Formula	Case	Theory	Mean distance to the nearest neighbour [Å]	Shortest distance from Ta to its first shell of neighbours [Å]	Longest distance from Ta to its first shell of neighbours [Å]
WC-type TaN	under uniaxial strain of +4.5% in the [0001] direction, other dimensions fixed	r2SCAN	2.268	2.268	2.268